Calculated properties

When the reaction TaF2* + H* → TaF* + HF* on Al-terminated Al3Ta(110) is calculated with RPBE//rev-vdW-DF2 (remark: this method puts whole depositions too far uphill), the reaction energy (each species adsorbed separately) is 1.30 eV. When Hf0.5Zr0.5O2:Lu (Pca2₁, 6.25% cation-site substitution, 1.56% of O sites vacant for charge balance) ((111) film at +2% biaxial strain, one quasi-random Hf15Zr15Lu2O63 cell, single domain, axis 1 the long one and 3 along the polarization as counted from fluorite) is calculated with DFT (PBEsol) (remark: not checked against measurements), the piezoelectric constant d33,f of a clamped film (along its normal) is 0.58 pm/V. We ran DD-PBE0 on the molecular O2 interstitial defect in amorphous InZnO (In/Zn = 1/1) (at a site beside a void where it rests at charge 0 as a triplet O2 molecule, with O bonded to In at 2.60 Å, and O bonded to Zn at 2.29 Å, Zn at 2.40 Å) (remark: a learned potential made the glass; not checked against measurements, and a related check on crystals missed; one site in one model) and found that its transition level below conduction band (0/-2) is 0.75 eV. We ran r2SCAN with HSE06 band edges on a lead dopant on a zirconium site (PbZr) in monoclinic ZrO2 (with the pure elements as reservoirs) (remark: not checked against measurements) and found that its formation energy with Fermi level in mid gap is 8.79 eV and its most stable charge with Fermi level in mid gap is 0.00 e. When the reaction Ru(tmm)(CO)3 → Ru(tmm)(CO)2* + CO* (Ru(tmm)(CO)3 = tricarbonyl(trimethylenemethane)ruthenium) at a full inhibitor layer of 3-hexyne (bound by hexyne → C6H9* + ½ H2; 3.4 per nm²) on clean (110) surface of tungsten (1.48 nm² cell) is calculated with r2SCAN+rVV10, the reacting Ru-C distance at the transition state is 2.74 Å and the reacting C-W distance at the transition state is 3.11 Å. When the reaction Ir(EtCp)* + O* → Ir(cyclo[C(CHCH3)CHCHCHCH])* + OH* on Ir(211) is calculated with r2SCAN+rVV10//rev-vdW-DF2 (remark: the same calculation in rev-vdW-DF2 missed its lab check), the activation barrier from the separately adsorbed reactants is 1.32 eV. When a gain peak (mostly the N-C stretch of CH3 bonded to N) in the infrared difference spectrum (after less before, reacting groups only, field normal to the surface, 20 cm-1 line width) of the step Hf(NEtMe)4 → Hf(NEtMe)3* + NEtMe* on bare α-quartz SiO2(0001), closed by siloxane bridges (1.4 nm² cell) is calculated with r2SCAN+rVV10 (remark: not checked against measurements; the product may have lower forms), the infrared intensity gained (per cell, as that of one line of the same height) is 29 km/mol. We ran hybrid DFT (HSE06) on Se_W in free-standing monolayer Janus 2H-WSSe (remark: not checked against measurements) and found that its formation energy when neutral (from solid Se and bcc W) is 6.17 eV. We ran DFT (r2SCAN) on the jump of one host Si atom into a neighboring Si vacancy in VSi2 in P6222 (2.65 Å jump with fractional vector 0.33, -0.35, 0) (remark: not checked against measurements) and found that its energy barrier is 0.62 eV. When a carbon dopant on a tantalum site (CTa) in B-Ta2O5 (with the pure elements as reservoirs) is calculated with rev-vdW-DF2 with HSE06 band edges (remark: not checked against measurements), the formation energy with Fermi level in mid gap is 7.67 eV and the most stable charge with Fermi level in mid gap is -1 e. When the elementary step SiHN(CH3)2* → SiN(CH3)2* + H* at the Ni/Si-terminated (111) surface of NiSi is calculated with optB88-vdW//rev-vdW-DF2 (remark: not checked against measurements), the reaction energy (each species adsorbed separately) is -0.24 eV. When a single gas-phase pair of neutral Cd and Bi atoms (lowest electronic state found, the interaction energy over the bare nuclei's repulsion) is calculated with scalar-relativistic r2SCAN (remark: not checked against measurements; lacks spin-orbit coupling, which matters here), the screening function (1.2 Å apart) is 0.00306, the screening function (1.3 Å apart) is 0.00216, the screening function (1.4 Å apart) is 0.00152, the screening function (1.5 Å apart) is 0.00107, the screening function (1.6 Å apart) is 0.000750 and the screening function (1.8 Å apart) is 0.000366. We ran r2SCAN+rVV10//rev-vdW-DF2 on the reaction CH3CH(CH3)CH3* → CH3C(CH3)CH3* + H* on Hf/N-terminated HfN(100) (remark: the same calculation in rev-vdW-DF2 missed its lab check; the program warned about an electronic state) and found that its activation barrier from the adsorbed reactant is 1.47 eV and its energy of the transition state relative to the gas-phase reactant is 0.88 eV. We ran PBE0-D3(BJ)/SMD//B3LYP-D4 on H3PO4 attack on a Si(CH3)(NH2)2-NHSiH3 cluster representing SiCN with Si–N bond rupture in aqueous medium (3 further explicit waters, etchant at 1 mol/L, associative path) (remark: this method missed its lab check; the change with temperature is unreliable; probably overstates the barrier, as another protonated group would leave first; ωB97M-V's Si-N barriers are far below those from measured etch rates) and found that its log10 of the Eyring rate per bond in s⁻¹ (80 °C, 1 mol/L of etchant) is 5.4 and its log10 of the Eyring rate per bond in s⁻¹ (160 °C, 1 mol/L of etchant) is 6.6. When the gas-phase reaction of RhCl(CO) with SiH2Cl2 giving the oxidative-addition product Rh(SiH2Cl)Cl2(CO) is calculated with ωB97X-D3(BJ), the transition-state entropy at 298 K and 1 bar (relative to the separated reactants, singlet path, step 2 of 2) is -174.7 J/(mol K) and the zero-point contribution to the transition-state enthalpy (relative to the separated reactants, singlet path, step 2 of 2) is 3.5 kJ/mol. We ran TASK on an O vacancy with added N near the interface of amorphous Al2O3 on bixbyite In2O3(001) (0.1 Å into the amorphous Al2O3 from interface 1) (remark: one site in one model; a metastable level in HSE06; includes a wider rearrangement of the stack; the same calculation in HSE06 missed its lab check) and found that its transition level above valence band of bixbyite In2O3 (+2/+1) is 2.13 eV and its transition level above valence band of bixbyite In2O3 (+1/0) is 0.99 eV. When a manganese dopant on a gallium site (MnGa) in cubic GaSb is calculated with r2SCAN+rVV10, the Bader charge of the Mn atom (defect charge 0) is 0.73 e and the Bader charge of the Mn atom (defect charge -1) is 0.74 e. When the etch step (*Ge)2(*SiH)SiF + HF(g) → (*Ge)(*SiH)SiF2 + *GeH (HF breaking the Si-Ge back bond; Ge in place of two of the site's Si neighbours) on (2×1)-reconstructed Si(100) carrying one H on every dimer atom (1.18 nm² cell) is calculated with ωB97M-V//r2SCAN+rVV10 with a CCSD(T) cluster correction (remark: not checked against measurements), the adsorption energy before reaction (negative if bound) is -0.33 eV and the reaction energy (from the separated reactants to the product) is -0.64 eV. When a single gas-phase pair of neutral Cr and Y atoms (lowest electronic state found, relative to the separate atoms) is calculated with scalar-relativistic LDA (remark: not checked against measurements), the interaction energy (0.25 Å apart) is 9670.6 eV, the interaction energy (0.3 Å apart) is 6411.2 eV, the interaction energy (0.35 Å apart) is 4303.4 eV, the interaction energy (0.4 Å apart) is 2960.7 eV, the interaction energy (0.45 Å apart) is 2119.0 eV and the interaction energy (0.5 Å apart) is 1555.6 eV. When wurtzite-structure GaN containing 8.33 at.% lithium and 8.33 at.% phosphorus relative to total cations (stress-free, one quasi-random Ga40Li4P4N48 cell, single domain) is calculated with DFT (r2SCAN) (remark: the same calculation in r2SCAN+rVV10 missed its lab check; functionals disagree widely), the piezoelectric constant d33 is 1.8 pm/V and the piezoelectric constant d33,f of a clamped film (along c) is 1.11 pm/V. When an inhibitor layer of acetone (bound by acetone → C3H5O* + ½ H2) on clean (0001) surface of ruthenium (1.57 nm² cell) is calculated with r2SCAN+rVV10 (remark: this method missed its lab check on layers' densities and losses), the reaction energy per added molecule (from 4.4 to 5.1 per nm²) is -0.16 eV. We ran PBE0-D3(BJ)//ωB97X-D3(BJ) on the gas-phase electron-impact dissociative ionization MoO2(NH2) + e⁻ → O⁺ + MoO(NH2) + 2e⁻ (remark: not checked against measurements) and found that its thermochemical threshold energy at 0 K is 20.20 eV. We ran LC-ωPBE on a trivalent silicon defect bonded to three oxygen atoms near the interface of SiO2 on the polar faces of 4H-SiC (4.6 Å into the amorphous SiO2 from interface 1, the Si face, (0001), of 4H-SiC against SiO2, total charge 0, reaction: Si• + HF → Si-F + H) (remark: one path at one site in one model; the released atom ends up bonded, not free; an end point may not be fully relaxed; not checked against measurements) and found that its energy of the final state relative to the neutral dangling bond alone and HF in the gas is -3.45 eV and its reaction energy from separated reactants to separated products is -1.01 eV. We ran ωB97M-V//ωB97X-D3(BJ) on gaseous Co(SiCl3) (name: (trichlorosilyl)cobalt) (remark: not checked against measurements; spin-contaminated) and found that its vertical electron affinity is 1.40 eV. We ran r2SCAN+rVV10 on P21/c HfO2 with 6.25% of the cations replaced by Ce (clamped to the polar phase's (001) plane at -2% biaxial strain, in its own lowest orientation, one quasi-random Hf30Ce2O64 cell) and found that its monoclinic angle is 97.9 degrees, its volume per cation site is 33.78 Å³ and its mean in-plane stress (positive if tensile) is -10.0 GPa. When Re at the bcc Mo Σ5 (310)[001] symmetric tilt GB (one solute atom per 0.78 nm²) is calculated with DFT (r2SCAN) (remark: not checked against measurements), the free-surface segregation energy from a substitutional site in bulk Mo (negative if bound) (solute left where the cleavage finds it) is 0.05 eV. When an O atom (bonded to 1 Ga and 2 Zn; 3.37 Å from the defect) at interstitial H (charge -1; as H on metal; nearest metals Ga at 1.7 Å, Zn at 1.8 Å, Zn at 2.7 Å, Ga at 3.0 Å and Ga at 3.1 Å) in amorphous In-Ga-Zn oxide (In:Ga:Zn = 2:2:1) is calculated with LAK on r2SCAN geometries (remark: such values missed their lab check; a learned potential made the glass; usually not the lowest form at this charge), the quadrupole coupling C_Q of ¹⁷O is 3.08 MHz. We ran DFT (r2SCAN) on interstitial C next to interstitial N in 4H-SiC in P63mc (4H polytype, charge +1, Cs symmetry, local vibrational mode: the 5th highest of 5, in a phonon gap) (remark: its lab check passed, but had no case like this) and found that its harmonic wavenumber is 653 cm-1, its harmonic wavenumber (¹⁵N in place of ¹⁴N at the defect's N) is 645 cm-1 and its harmonic wavenumber (³⁰Si in place of ²⁸Si at a nearby Si) is 649 cm-1. We ran rev-vdW-DF2 on SiH3N(CH3)2* dissociation to N(CH3)2* + SiH3* on Mo3Si(110)-Si (remark: the barrier may be too low, as DFT didn't follow the whole path) and found that its N-Si distance in the transition state (breaking bond) is 3.22 Å, its magnitude of the transition state's imaginary frequency (rigid slab) is 44 cm-1, its net Bader charge on the adsorbate in the transition state is -0.89 e and its zero-point correction to the forward barrier is -0.09 eV. When a (111) superlattice of perovskite SrTiO3 and CaTiO3 (2 and 2 cation planes in turn, stress-free, space group P1, pseudocubic axes a ≤ b ≤ c) is calculated with r2SCAN+rVV10 (remark: this method missed its lab check; functionals disagree on whether it's polar; the cell is polar, so this may be a frozen ferroelectric's response; omits the quantum motion that keeps real SrTiO3 non-polar), the soft-mode frequency along a is 30 cm-1, the soft-mode frequency along b is 30 cm-1, the soft-mode frequency along c is 30 cm-1, the soft-mode share of the ionic permittivity along a is 0.15, the soft-mode share of the ionic permittivity along b is 0.72 and the soft-mode share of the ionic permittivity along c is 0.81. We ran r2SCAN+rVV10//rev-vdW-DF2 on a (101) slab of hafnium silicide (HfSi) in No. 62 (outer planes as cut: Hf/Si/Si/Si at depths of 0.0/0.1/0.4/1.2 Å, axes: 6.9 × 3.8 × 5.2 Å) (remark: not checked against measurements) and found that its surface energy (at mid-range chemical potentials) is 2.14 J/m². When Cu5/Ti(0001) (lowest form found, unreacted with the surface) is calculated with DFT (PBEsol) (remark: the same calculation in r2SCAN+rVV10 missed its lab check; a larger cell may hold a lower, longer shape; the program warned about an electronic state; the slab's magnetism may be an artefact), the binding energy per atom against isolated adatoms (positive if bound) is 0.21 eV, the energy to detach one atom as an isolated adatom is 0.23 eV, the energy per atom relative to the bulk metal is -0.01 eV, the binding energy per atom against free atoms (positive if bound) is 4.09 eV and the energy to split into adsorbed clusters of 3 and 2 atoms is 0.31 eV.